Simulation summary

Formula  Space group  Case  Functional  Remark  Result
LiIr2AgO6  R3  neutral Ir vacancy (site 1 of 2), 40-atom cell, from the pure elements  r2SCAN-L  doubtful: it includes the strain energy of another functional's geometry  formation energy 2.00 eV
ZnZr3O(1 1 0) surface  Cmcm  12.9 Å thick film  BEEF-vdW  -  DOS within ~0.2 eV of E_F 0.833 states/eV per atom